Relaxed structures from a DFT study of these cases:
- B on Si's site with added H near the interface of SiO2 on Si(001) (model 3)
- B on Si's site near the interface of SiO2 on Si(001) (model 3)

They can include metastable forms and reference structures, such as a clean host or a free molecule. Learned potentials proposed many of the starting structures, and made any amorphous part.

A periodic cell (BH6O69Si132, charge -1), relaxed in r2SCAN:
208
Lattice="10.8886 0 0 0 10.8886 0 0.5359 0.1607 30.0152" pbc="T T T"
O 2.799 8.163 0.132
O 8.311 2.672 0.236
Si 4.391 4.095 0.65
Si 1.646 7.076 0.606
Si 3.92 9.286 0.606
Si 1.267 1.257 0.726
Si 7.438 7.337 0.749
Si 9.119 9.069 0.72
Si 7.231 1.543 0.777
Si 9.426 3.736 0.833
Si 2.794 5.379 1.844
Si 5.556 8.163 1.921
Si 8.302 5.476 1.957
Si 0.066 8.171 1.955
Si 2.81 10.877 1.961
Si 5.656 2.737 2.059
Si 8.272 10.802 2.082
Si 10.91 2.575 2.184
Si 4.208 1.337 3.318
Si 1.468 4.044 3.315
Si 4.197 6.717 3.252
Si 1.433 9.518 3.339
Si 6.966 4.115 3.402
Si 9.693 6.744 3.363
Si 6.817 9.514 3.392
Si 9.604 1.209 3.511
Si 2.82 8.091 4.627
Si 2.828 2.681 4.676
Si 0.13 5.376 4.726
Si 5.514 5.403 4.712
Si 8.244 8.105 4.676
Si 8.262 2.669 4.757
Si 0.111 10.783 4.809
Si 5.502 10.867 4.751
Si 4.144 9.45 6.046
Si 1.475 1.317 6.067
Si 6.884 1.316 6.107
Si 4.168 4.021 6.077
Si 9.652 4.008 6.086
Si 1.486 6.748 6.059
Si 6.885 6.752 6.057
Si 9.594 9.424 6.099
Si 10.997 2.639 7.449
Si 5.519 2.66 7.449
Si 2.806 5.375 7.448
Si 8.238 5.357 7.395
Si 5.514 8.1 7.418
Si 10.97 8.063 7.426
Si 2.798 10.815 7.41
Si 8.242 10.806 7.452
Si 4.163 1.266 8.774
Si 9.622 1.276 8.803
Si 1.444 4 8.819
Si 6.901 4.006 8.795
Si 4.174 6.733 8.805
Si 9.591 6.694 8.76
Si 6.87 9.43 8.806
Si 1.427 9.462 8.762
Si 2.843 2.634 10.146
Si 10.881 5.314 10.138
Si 8.231 8.024 10.138
Si 2.77 8.106 10.124
Si 5.495 10.789 10.145
Si 8.246 2.622 10.16
Si 5.557 5.372 10.156
Si 10.967 10.784 10.161
Si 1.346 6.727 11.403
Si 1.475 1.266 11.482
Si 6.856 1.251 11.49
Si 4.241 3.972 11.504
Si 4.141 9.432 11.52
Si 9.575 9.388 11.481
Si 9.53 4 11.585
Si 6.935 6.661 11.582
Si 2.771 5.401 12.656
Si 10.984 2.617 12.802
Si 5.523 8.047 12.845
Si 8.18 10.713 12.811
Si 5.691 2.704 12.934
Si 10.85 7.971 12.851
Si 2.812 10.819 12.891
Si 8.069 5.178 13.098
Si 1.492 4.058 14.047
Si 9.541 1.247 14.053
Si 4.154 6.61 14.089
Si 1.378 9.352 14.097
Si 4.23 1.325 14.222
B 6.842 3.886 14.198
Si 6.819 9.401 14.279
Si 9.548 6.634 14.376
Si 5.122 4.668 15.111
Si 8.206 2.724 15.31
Si 3.189 3.1 15.367
Si 2.852 8.096 15.417
Si 10.867 10.711 15.382
Si 0.292 5.356 15.591
Si 5.565 10.895 15.646
Si 8.099 8.015 15.734
O 1.09 0.787 16.125
Si 10.065 3.574 16.595
Si 7.278 1.208 16.849
Si 4.007 9.575 16.815
O 2.457 2.805 16.872
Si 1.948 6.571 16.898
Si 9.321 9.694 16.866
Si 0.969 2.103 17.068
Si 4.946 5.493 17.229
O 8.337 10.93 17.376
O 3.345 5.883 17.477
H 3.014 10.459 17.488
Si 6.782 7.101 17.559
H 9.671 3.932 17.975
O 6.82 2.111 18.152
O 1.146 7.217 18.172
O 10.024 9.014 18.196
O 5.27 4.31 18.314
O 0.616 1.492 18.545
Si 5.347 8.657 18.469
Si 10.697 7.719 18.916
Si 6.488 3.472 18.96
O 9.648 6.477 18.985
O 7.778 4.456 19.128
Si 8.092 6.062 19.27
O 5.849 10.008 19.272
O 4.676 7.695 19.64
Si 11.059 1.373 20.085
O 9.449 1.289 20.416
O 5.969 3.044 20.421
O 11.145 8.215 20.397
O 0.785 10.868 20.684
O 0.727 2.71 20.776
Si 5.679 10.512 20.796
O 7.888 6.394 20.865
O 4.628 0.837 20.956
O 3.344 3.104 20.982
O 7.115 0.167 21.272
Si 4.763 2.416 21.278
Si 4.628 7.777 21.25
Si 11 9.532 21.321
O 1.676 5.084 21.438
Si 8.68 0.374 21.529
O 9.415 9.819 21.54
Si 1.881 3.462 21.593
O 3.11 7.42 21.678
O 5.113 9.268 21.685
O 5.582 6.699 21.981
Si 7.083 6.171 22.245
Si 2.384 6.173 22.401
O 7.061 4.611 22.706
O 5.206 2.651 22.822
O 0.792 9.24 22.756
O 8.797 1.035 23.002
O 1.683 2.922 23.101
O 3.513 5.313 23.184
O 1.347 6.763 23.485
O 7.718 7.046 23.453
Si 6.252 3.564 23.649
H 2.159 3.321 23.836
Si 0.689 8.162 23.95
O 10.05 7.848 24.308
Si 8.13 1.217 24.456
O 7.235 2.569 24.46
O 5.411 4.437 24.729
Si 3.967 5.153 24.713
Si 8.631 7.276 24.762
O 7.236 10.793 24.868
O 1.426 8.745 25.249
O 2.81 4.203 25.351
O 4.041 6.604 25.397
O 9.347 1.423 25.501
O 8.785 5.851 25.534
O 5.472 8.839 25.728
O 7.998 8.395 25.756
Si 6.912 9.585 25.916
H 2.873 10.698 25.942
O 0.761 2.688 26.136
Si 4.562 7.701 26.463
Si 2.178 9.512 26.453
Si 10.162 2.232 26.628
Si 2.029 3.565 26.615
O 9.359 3.607 26.967
Si 8.962 5.184 26.999
O 3.273 8.466 27.078
O 3.078 2.603 27.373
O 5.221 4.173 27.437
O 6.929 10.24 27.4
O 1.593 4.787 27.564
O 5.4 6.862 27.582
O 1.091 9.977 27.559
O 5.345 1.454 27.739
O 7.565 5.326 27.791
O 10.142 6.017 27.758
O 10.346 1.196 27.869
Si 4.534 2.819 28.032
Si 5.995 5.445 28.114
Si 6.125 0.237 28.487
Si 0.559 5.502 28.575
Si 11 10.766 28.574
O 9.891 9.729 29.158
O 1.365 6.701 29.29
H 7.692 7.258 29.329
O 5.082 10.165 29.276
O 7.181 0.922 29.485
O 4.398 3.093 29.619
O 10.923 4.397 29.622
H 2.333 2.355 29.749
O 5.765 5.332 29.721
O 0.914 0.325 29.897

A periodic cell (BH6O69Si132, charge -1), relaxed in r2SCAN:
208
Lattice="10.8886 0 0 0 10.8886 0 0.5359 0.1607 30.0152" pbc="T T T"
O 2.789 8.182 0.162
O 8.297 2.688 0.263
Si 1.641 7.085 0.629
Si 3.908 9.305 0.641
Si 1.259 1.287 0.739
Si 4.381 4.091 0.651
Si 7.224 1.552 0.803
Si 7.428 7.365 0.787
Si 9.123 9.087 0.754
Si 9.409 3.757 0.861
Si 2.793 5.391 1.866
Si 2.795 0.016 1.99
Si 8.291 5.501 1.993
Si 0.065 8.186 1.99
Si 5.547 8.193 1.963
Si 5.645 2.753 2.084
Si 8.273 10.824 2.116
Si 10.896 2.595 2.21
Si 1.456 4.07 3.344
Si 4.183 6.744 3.287
Si 4.193 1.366 3.356
Si 6.948 4.145 3.435
Si 9.681 6.772 3.402
Si 1.422 9.548 3.375
Si 6.81 9.547 3.432
Si 9.593 1.243 3.551
Si 2.817 2.719 4.718
Si 2.812 8.131 4.67
Si 8.24 8.143 4.719
Si 8.253 2.707 4.799
Si 0.125 5.41 4.764
Si 5.506 5.445 4.755
Si 5.497 10.906 4.794
Si 0.106 10.822 4.85
Si 1.465 1.359 6.118
Si 4.159 4.065 6.12
Si 9.643 4.052 6.132
Si 1.474 6.791 6.102
Si 6.872 6.806 6.106
Si 4.135 9.497 6.096
Si 9.587 9.468 6.146
Si 6.875 1.359 6.158
Si 8.22 5.405 7.439
Si 5.508 2.708 7.5
Si 10.994 2.692 7.504
Si 2.81 5.435 7.492
Si 10.961 8.109 7.477
Si 5.515 8.169 7.481
Si 2.797 10.868 7.47
Si 8.241 10.854 7.506
Si 4.158 1.327 8.848
Si 6.881 4.063 8.85
Si 9.56 6.75 8.804
Si 1.425 9.508 8.816
Si 9.61 1.335 8.861
Si 1.457 4.061 8.864
Si 4.178 6.795 8.863
Si 6.86 9.513 8.888
Si 2.862 2.721 10.224
Si 8.221 2.683 10.218
Si 5.546 5.43 10.229
Si 10.875 5.375 10.155
Si 8.202 8.073 10.205
Si 2.793 8.179 10.189
Si 10.971 10.845 10.207
Si 5.508 10.9 10.257
Si 1.348 6.777 11.408
Si 1.491 1.334 11.523
Si 9.549 9.465 11.508
Si 4.257 4.054 11.632
Si 9.537 4.055 11.597
Si 4.166 9.509 11.612
Si 6.828 1.409 11.652
Si 6.915 6.699 11.676
Si 2.698 5.429 12.714
Si 10.942 2.638 12.82
Si 10.885 8.065 12.827
Si 8.151 10.776 12.868
Si 2.873 0.076 12.962
Si 5.506 8.088 12.969
Si 8.146 5.238 13.144
Si 5.726 2.914 13.195
Si 1.359 9.513 14.045
Si 9.547 1.259 14.111
Si 1.418 4.044 14.099
Si 3.906 6.813 14.139
Si 9.592 6.726 14.306
Si 4.266 1.466 14.406
B 7.065 4.031 14.449
Si 6.826 9.47 14.365
Si 8.292 2.687 15.444
Si 10.906 10.769 15.402
Si 2.671 8.285 15.454
Si 3.033 3.133 15.555
Si 11.07 5.393 15.565
Si 8.253 8.097 15.685
Si 5.586 10.939 15.8
Si 4.084 5.227 15.854
O 1.121 0.855 16.144
Si 6.291 4.932 16.165
Si 10.08 3.609 16.688
Si 1.769 6.63 16.813
Si 4.045 9.516 16.881
Si 9.485 9.646 16.885
Si 7.405 1.119 17.023
O 2.38 2.81 17.074
O 3.152 5.789 17.127
Si 0.909 2.089 17.178
O 6.169 3.817 17.397
Si 7.078 6.883 17.351
O 8.466 10.815 17.412
H 3.183 10.331 17.79
H 9.688 4.001 18.056
O 10.115 8.913 18.221
O 1.205 7.128 18.255
Si 5.447 8.328 18.321
O 7.191 1.81 18.517
O 0.514 1.372 18.586
Si 6.727 3.338 18.817
Si 10.775 7.653 19.007
O 6.062 9.67 19.116
O 9.758 6.399 19.159
O 7.872 4.382 19.329
Si 8.185 5.996 19.306
O 4.789 7.421 19.535
O 5.574 3.312 19.945
Si 10.976 1.293 20.133
O 9.377 1.146 20.427
O 4.794 0.83 20.463
O 0.37 8.179 20.46
Si 5.708 10.385 20.532
O 0.58 2.665 20.799
O 7.806 6.483 20.83
O 0.774 10.842 20.769
Si 4.723 2.378 20.948
O 3.195 2.867 20.946
Si 4.58 7.704 21.114
O 7.085 10.83 21.237
O 1.644 4.985 21.393
O 4.898 9.272 21.409
Si 11.03 9.48 21.383
Si 8.636 0.195 21.519
O 3.062 7.31 21.506
O 9.424 9.669 21.539
Si 1.792 3.363 21.585
O 5.542 6.785 22.031
Si 7.032 6.204 22.22
Si 2.356 6.106 22.312
O 5.351 2.548 22.441
O 7.001 4.623 22.607
O 0.798 9.225 22.834
O 8.767 0.857 22.987
O 1.601 2.878 23.112
O 3.493 5.273 23.112
Si 6.222 3.47 23.445
O 1.352 6.719 23.415
O 7.691 7.009 23.464
H 2.044 3.324 23.84
Si 0.682 8.081 23.964
O 7.212 2.507 24.286
O 10.043 7.744 24.29
Si 8.109 1.168 24.418
O 5.298 4.194 24.568
Si 3.955 5.078 24.633
Si 8.61 7.232 24.767
O 7.213 10.783 24.92
O 2.746 4.235 25.326
O 4.172 6.509 25.337
O 1.388 8.599 25.305
O 9.328 1.456 25.446
O 8.737 5.812 25.556
O 5.481 8.805 25.734
O 8.015 8.379 25.756
Si 6.915 9.555 25.945
H 2.864 10.568 25.913
O 0.764 2.68 26.142
Si 4.598 7.625 26.431
Si 2.175 9.397 26.466
Si 10.159 2.208 26.601
Si 2.034 3.561 26.612
O 9.364 3.577 26.984
Si 8.977 5.157 27.016
O 3.282 8.34 27.051
O 3.12 2.603 27.323
O 5.286 4.148 27.418
O 6.926 10.191 27.441
O 1.622 4.749 27.616
O 5.446 6.826 27.568
O 1.124 9.905 27.593
O 5.367 1.435 27.745
O 10.183 5.999 27.724
O 10.345 1.126 27.803
O 7.614 5.307 27.863
Si 4.564 2.811 28.013
Si 6.032 5.42 28.127
Si 6.133 0.221 28.511
Si 0.573 5.495 28.59
Si 11.022 10.741 28.566
O 9.912 9.728 29.191
O 1.368 6.702 29.31
O 5.072 10.176 29.309
H 7.673 7.289 29.369
O 7.184 0.915 29.513
O 4.405 3.1 29.598
O 10.898 4.42 29.647
O 5.758 5.328 29.728
H 2.341 2.412 29.795
O 0.935 0.37 29.864

A periodic cell (BH6O69Si132, charge -1), relaxed in HSE06:
208
Lattice="10.8886 0 0 0 10.8886 0 0.5359 0.1607 30.0152" pbc="T T T"
O 2.824 8.186 0.185
O 8.319 2.706 0.284
Si 1.673 7.093 0.641
Si 1.302 1.28 0.741
Si 4.421 4.115 0.653
Si 3.941 9.308 0.663
Si 7.253 1.56 0.807
Si 7.474 7.381 0.819
Si 9.164 9.107 0.783
Si 9.434 3.773 0.871
Si 2.841 5.412 1.881
Si 2.831 0.022 2.006
Si 8.332 5.516 2.017
Si 0.106 8.201 2.004
Si 5.589 8.209 1.98
Si 5.68 2.771 2.086
Si 8.308 10.846 2.13
Si 0.051 2.608 2.199
Si 1.499 4.082 3.344
Si 4.233 6.764 3.3
Si 4.23 1.385 3.358
Si 6.985 4.162 3.441
Si 9.725 6.79 3.414
Si 1.463 9.562 3.388
Si 6.85 9.568 3.441
Si 9.637 1.268 3.553
Si 2.862 2.74 4.722
Si 2.862 8.151 4.674
Si 8.286 8.168 4.721
Si 5.54 0.045 4.793
Si 8.301 2.736 4.797
Si 0.176 5.429 4.764
Si 5.562 5.472 4.763
Si 0.15 10.848 4.85
Si 1.51 1.381 6.122
Si 6.92 1.39 6.146
Si 4.208 4.097 6.112
Si 9.693 4.078 6.13
Si 1.527 6.811 6.097
Si 6.936 6.83 6.117
Si 4.185 9.523 6.093
Si 9.632 9.497 6.141
Si 0.151 2.721 7.501
Si 5.568 2.752 7.483
Si 8.303 5.443 7.454
Si 2.86 5.458 7.486
Si 11.02 8.142 7.459
Si 5.566 8.198 7.473
Si 2.848 10.891 7.466
Si 8.288 10.893 7.489
Si 4.207 1.379 8.812
Si 6.947 4.099 8.837
Si 4.223 6.826 8.846
Si 9.668 6.786 8.819
Si 1.474 9.529 8.811
Si 9.652 1.367 8.853
Si 1.508 4.086 8.859
Si 6.914 9.553 8.862
Si 5.558 0.074 10.2
Si 2.901 2.74 10.209
Si 8.289 2.734 10.217
Si 10.999 5.423 10.197
Si 5.598 5.464 10.195
Si 8.283 8.129 10.16
Si 2.837 8.195 10.185
Si 11.02 10.879 10.186
Si 1.519 1.361 11.518
Si 1.494 6.781 11.521
Si 9.624 9.498 11.496
Si 4.189 9.599 11.528
Si 6.865 1.453 11.608
Si 4.298 4.083 11.586
Si 9.623 4.11 11.598
Si 6.975 6.771 11.587
Si 11.044 2.714 12.842
Si 10.94 8.081 12.833
Si 5.573 8.215 12.8
Si 8.219 10.854 12.802
Si 2.871 0.07 12.945
Si 2.918 5.464 12.871
Si 5.713 2.94 13.125
Si 8.171 5.313 13.065
Si 9.558 1.367 14.067
Si 1.435 9.453 14.1
Si 1.557 4.068 14.187
Si 4.323 6.853 14.198
Si 6.874 9.53 14.231
B 6.974 4.16 14.305
Si 9.611 6.762 14.301
Si 4.236 1.476 14.361
Si 8.209 2.832 15.345
Si 10.862 10.768 15.344
Si 11.095 5.397 15.544
Si 5.874 5.555 15.465
Si 2.836 8.177 15.475
Si 8.224 8.179 15.622
Si 5.575 10.92 15.644
Si 3.009 2.99 15.741
O 1.038 0.847 16.131
Si 10.01 3.647 16.645
Si 7.271 1.225 16.815
Si 4.251 4.635 16.778
Si 1.803 6.567 16.826
Si 9.37 9.77 16.836
Si 4.014 9.627 16.858
Si 0.739 2.039 17.183
O 2.24 2.666 17.209
Si 6.865 7.036 17.166
O 8.369 0.1 17.324
O 3.077 5.664 17.33
H 3.105 10.542 17.602
H 9.643 4.052 18.016
O 5.023 4.047 18.093
O 1.061 7.204 18.135
O 6.756 2.026 18.15
O 9.979 9.014 18.17
Si 5.374 8.48 18.328
O 11.128 1.318 18.546
Si 6.304 3.417 18.829
O 7.556 4.45 18.919
O 9.543 6.461 18.913
Si 10.607 7.691 18.875
Si 7.971 6.025 19.084
O 6.01 9.748 19.205
O 4.76 7.486 19.501
Si 10.881 1.257 20.125
O 5.811 3.108 20.325
O 11.051 8.135 20.371
O 9.3 1.179 20.518
O 4.677 0.759 20.693
O 0.632 2.591 20.74
O 7.718 6.323 20.69
Si 5.654 10.361 20.663
O 0.672 10.779 20.69
O 3.238 2.904 21.014
Si 4.564 7.648 21.099
Si 4.716 2.304 21.177
Si 10.927 9.429 21.321
O 7.026 10.849 21.344
O 1.6 4.933 21.43
O 3.046 7.231 21.467
O 4.9 9.187 21.497
Si 8.579 0.212 21.605
Si 1.782 3.313 21.591
O 9.347 9.68 21.587
O 5.531 6.692 21.966
Si 7.022 6.105 22.136
Si 2.335 6.062 22.318
O 6.966 4.548 22.608
O 5.23 2.482 22.709
O 0.774 9.159 22.727
O 8.737 0.874 23.064
O 1.553 2.805 23.105
O 3.473 5.25 23.132
O 7.744 6.927 23.341
O 1.346 6.706 23.415
Si 6.2 3.469 23.549
H 1.999 3.238 23.836
Si 0.667 8.08 23.917
O 10.029 7.762 24.257
O 7.22 2.545 24.393
Si 8.092 1.189 24.496
O 5.324 4.29 24.639
Si 3.934 5.095 24.656
Si 8.594 7.215 24.684
O 7.176 10.811 24.968
O 1.373 8.661 25.232
O 2.748 4.218 25.341
O 4.103 6.541 25.338
O 9.323 1.451 25.512
O 8.755 5.828 25.524
O 7.943 8.36 25.642
O 5.436 8.823 25.767
Si 6.883 9.549 25.946
H 2.854 10.595 25.898
O 0.771 2.683 26.186
Si 4.545 7.638 26.44
Si 2.141 9.427 26.426
Si 10.16 2.231 26.643
Si 2.046 3.563 26.638
O 9.367 3.611 26.984
Si 8.989 5.193 26.994
O 3.221 8.358 27.037
O 3.143 2.619 27.35
O 5.329 4.134 27.436
O 1.078 9.936 27.539
O 6.933 10.162 27.454
O 1.635 4.759 27.63
O 5.389 6.817 27.564
O 10.204 6.017 27.709
O 5.383 1.43 27.776
O 7.618 5.378 27.823
O 10.344 1.168 27.86
Si 4.591 2.813 28.035
Si 6.039 5.436 28.117
Si 6.162 0.214 28.526
Si 0.584 5.515 28.592
Si 11.034 10.762 28.573
O 9.943 9.748 29.221
O 1.388 6.704 29.33
O 5.11 10.179 29.339
H 7.729 7.292 29.402
O 7.218 0.916 29.518
O 4.43 3.123 29.614
O 10.895 4.45 29.646
O 5.794 5.342 29.72
O 1 0.364 29.845
H 2.404 2.402 29.809

A periodic cell (BH6O69Si132, net moment 1 μB), relaxed in HSE06:
208
Lattice="10.8886 0 0 0 10.8886 0 0.5359 0.1607 30.0152" pbc="T T T"
O 2.826 8.186 0.191
O 8.322 2.706 0.291
Si 1.674 7.092 0.64
Si 1.302 1.281 0.743
Si 4.424 4.114 0.651
Si 3.944 9.308 0.663
Si 7.255 1.559 0.807
Si 7.475 7.379 0.82
Si 9.165 9.106 0.783
Si 9.437 3.772 0.873
Si 2.843 5.411 1.88
Si 2.832 0.021 2.006
Si 8.333 5.515 2.019
Si 0.107 8.2 2.005
Si 5.591 8.207 1.981
Si 5.682 2.771 2.086
Si 8.311 10.844 2.131
Si 0.053 2.608 2.204
Si 1.503 4.082 3.344
Si 4.234 6.762 3.3
Si 4.232 1.384 3.357
Si 6.986 4.16 3.442
Si 9.727 6.789 3.414
Si 1.465 9.56 3.388
Si 6.852 9.566 3.442
Si 9.639 1.265 3.555
Si 2.865 2.738 4.721
Si 2.864 8.15 4.673
Si 8.288 8.166 4.72
Si 5.541 0.044 4.792
Si 8.302 2.734 4.797
Si 0.178 5.428 4.763
Si 5.563 5.47 4.764
Si 0.152 10.845 4.852
Si 1.513 1.38 6.12
Si 6.922 1.387 6.145
Si 4.21 4.094 6.114
Si 9.696 4.076 6.128
Si 1.528 6.811 6.097
Si 6.937 6.829 6.116
Si 4.186 9.521 6.09
Si 9.633 9.494 6.142
Si 8.306 5.44 7.45
Si 0.154 2.719 7.497
Si 5.571 2.748 7.484
Si 2.86 5.457 7.486
Si 0.133 8.14 7.459
Si 5.568 8.197 7.469
Si 2.85 10.89 7.462
Si 8.29 10.891 7.488
Si 4.206 1.375 8.813
Si 9.655 1.366 8.848
Si 6.952 4.097 8.834
Si 4.225 6.827 8.841
Si 9.667 6.783 8.817
Si 1.474 9.531 8.806
Si 1.507 4.084 8.857
Si 6.914 9.551 8.859
Si 5.56 0.07 10.199
Si 2.902 2.74 10.205
Si 8.294 2.728 10.213
Si 10.999 5.42 10.195
Si 5.6 5.462 10.184
Si 8.283 8.128 10.155
Si 2.835 8.195 10.176
Si 11.02 10.878 10.182
Si 1.52 1.361 11.514
Si 1.491 6.784 11.51
Si 9.623 9.498 11.488
Si 4.186 9.594 11.523
Si 6.868 1.453 11.603
Si 4.301 4.085 11.576
Si 9.62 4.107 11.597
Si 6.974 6.768 11.578
Si 11.048 2.71 12.84
Si 10.938 8.081 12.822
Si 5.576 8.21 12.789
Si 8.22 10.85 12.796
Si 2.87 0.069 12.938
Si 2.919 5.468 12.85
Si 5.716 2.942 13.11
Si 8.17 5.311 13.056
Si 9.546 1.373 14.061
Si 1.432 9.45 14.093
Si 1.557 4.091 14.174
Si 4.31 6.855 14.191
Si 6.864 9.529 14.225
Si 4.253 1.475 14.345
B 6.972 4.159 14.307
Si 9.61 6.758 14.29
Si 8.213 2.837 15.346
Si 10.853 10.767 15.328
Si 5.889 5.568 15.429
Si 11.086 5.397 15.54
Si 2.837 8.183 15.474
Si 8.196 8.149 15.597
Si 5.567 10.915 15.641
Si 3.006 2.984 15.706
O 1.018 0.833 16.138
Si 10.017 3.646 16.649
Si 7.26 1.226 16.81
Si 4.244 4.654 16.794
Si 1.788 6.577 16.822
Si 9.343 9.755 16.84
Si 4.004 9.635 16.863
Si 0.749 2.038 17.19
O 2.258 2.663 17.177
Si 6.852 7.03 17.196
O 8.357 0.094 17.307
O 3.061 5.661 17.321
H 3.09 10.555 17.592
H 9.645 4.058 18.016
O 6.746 2.029 18.139
O 5.035 4.063 18.08
O 1.052 7.212 18.129
O 9.969 9.01 18.158
Si 5.355 8.492 18.346
O 11.148 1.329 18.555
Si 6.305 3.415 18.836
O 7.558 4.446 18.912
O 9.537 6.466 18.904
Si 10.603 7.695 18.883
Si 7.976 6.015 19.108
O 6.003 9.756 19.203
O 4.746 7.489 19.503
Si 10.888 1.263 20.138
O 5.798 3.109 20.319
O 11.048 8.145 20.368
O 9.304 1.18 20.512
O 4.676 0.761 20.694
O 0.634 2.599 20.747
O 7.725 6.313 20.701
Si 5.655 10.366 20.672
O 0.679 10.781 20.692
O 3.236 2.907 21.016
Si 4.559 7.647 21.11
Si 4.71 2.304 21.188
Si 10.931 9.435 21.333
O 7.032 10.852 21.334
O 1.6 4.938 21.436
O 3.043 7.233 21.474
O 4.905 9.185 21.497
Si 8.584 0.219 21.61
Si 1.783 3.32 21.605
O 9.351 9.687 21.59
O 5.533 6.686 21.956
Si 7.021 6.099 22.152
Si 2.336 6.063 22.332
O 6.965 4.541 22.61
O 5.235 2.479 22.712
O 0.783 9.156 22.73
O 8.736 0.886 23.063
O 1.558 2.807 23.114
O 3.477 5.249 23.137
O 7.737 6.927 23.35
O 1.348 6.708 23.427
Si 6.201 3.465 23.561
H 1.997 3.239 23.851
Si 0.666 8.082 23.927
O 10.023 7.765 24.245
O 7.22 2.542 24.403
Si 8.095 1.188 24.503
O 5.324 4.29 24.643
Si 3.934 5.096 24.665
Si 8.595 7.214 24.692
O 7.183 10.806 24.966
O 1.363 8.664 25.243
O 2.747 4.217 25.344
O 4.105 6.544 25.339
O 9.329 1.448 25.513
O 8.762 5.826 25.525
O 7.946 8.357 25.65
O 5.438 8.823 25.769
Si 6.886 9.547 25.949
H 2.852 10.597 25.897
O 0.772 2.682 26.189
Si 4.546 7.64 26.444
Si 2.142 9.431 26.431
Si 10.161 2.23 26.647
Si 2.047 3.56 26.644
O 9.366 3.609 26.988
Si 8.99 5.191 26.997
O 3.222 8.36 27.039
O 3.145 2.616 27.354
O 5.327 4.135 27.438
O 1.084 9.939 27.55
O 6.937 10.164 27.456
O 1.638 4.757 27.636
O 5.388 6.818 27.568
O 10.204 6.015 27.714
O 5.388 1.431 27.779
O 7.618 5.38 27.823
O 10.343 1.169 27.866
Si 4.593 2.812 28.036
Si 6.039 5.437 28.117
Si 6.166 0.214 28.527
Si 0.586 5.514 28.594
Si 11.034 10.764 28.577
O 9.944 9.748 29.225
O 1.389 6.705 29.333
O 5.114 10.179 29.343
H 7.73 7.287 29.404
O 7.221 0.913 29.523
O 4.433 3.12 29.618
O 10.901 4.453 29.656
O 5.796 5.343 29.723
H 2.404 2.405 29.815
O 0.994 0.365 29.856
